Computed values

formula; symmetry; case; method; remark; result; expt.
GaB5N3Sb3; #5; -; PBE+D3(BJ); -; "a-axis length 8.862 angstrom; b 5.068 angstrom; c 9.898 angstrom; crystallographic density Dx 4.029 g/cm3; average nearest-neighbor distance ⟨dNN⟩ 1.701 angstrom; β (conventional cell) 100.1 degrees"; -
titanium zirconium molybdenum silicide Ti2ZrMoSi4; #6; -2% uniaxial strain along [001]; GGA-PBE; doubtful: the cell may not be fully relaxed; "a-axis length 5.072 angstrom; b 3.742 angstrom; crystallographic density Dx 5.368 g/cm3; average strain perpendicular to the loading direction 0.619 %"; -
copper indium gallium oxide Cu4InGa3O8; #164; -; GGA-PBEsol; -; "a-axis length 3.052 angstrom; c 23.01 angstrom; crystallographic density Dx 6.316 g/cm3; average nearest-neighbor distance ⟨dNN⟩ 1.891 angstrom; minimum distance from O to its nearest neighbors 1.835 angstrom; d_max from O to its first coordination shell 2.018 angstrom"; -
wurtzite LiF; P63mc; -2% biaxial strain in the (0001) plane; GGA-PBEsol; -; "a-axis length 3.035 angstrom; c 4.915 angstrom; crystallographic density Dx 2.196 g/cm3; average nearest-neighbor distance ⟨dNN⟩ 1.850 angstrom; minimum distance from Li to its nearest neighbors 1.850 angstrom; d_max from Li to its first coordination shell 1.866 angstrom"; unstrained LiF (rock salt, Fm-3m): density 2.639 g/cm³ (X-ray)
scandium gallium oxide Sc3GaO6; #146; -; LDA; -; "a-axis length 5.200 angstrom; c 13.84 angstrom; crystallographic density Dx 4.620 g/cm3; average nearest-neighbor distance ⟨dNN⟩ 1.993 angstrom"; -
calcium germanide CaGe2; #186; -; GGA-PBEsol; -; "a-axis length 3.993 angstrom; c 10.04 angstrom; crystallographic density Dx 4.438 g/cm3; average nearest-neighbor distance ⟨dNN⟩ 2.684 angstrom; closest interatomic contact involving calcium 2.970 angstrom"; -
niobium tungsten molybdenum sulfide NbW2MoS8; #25; -1% biaxial strain in the (010) plane; PBE+D3(BJ); -; "a-axis length 3.161 angstrom; b 12.01 angstrom; c 5.482 angstrom; crystallographic density Dx 6.490 g/cm3; average nearest-neighbor distance ⟨dNN⟩ 2.405 angstrom; minimum distance from Mo to its nearest neighbors 2.402 angstrom"; -
tantalum niobium nitride TaNb3N4; #25; +4.5% biaxial strain in the (001) plane; GGA-PBEsol; -; "a-axis length 3.065 angstrom; b 5.980 angstrom; c 4.961 angstrom; crystallographic density Dx 9.419 g/cm3; average nearest-neighbor distance ⟨dNN⟩ 2.230 angstrom; minimum distance from Ta to its nearest neighbors 2.221 angstrom"; -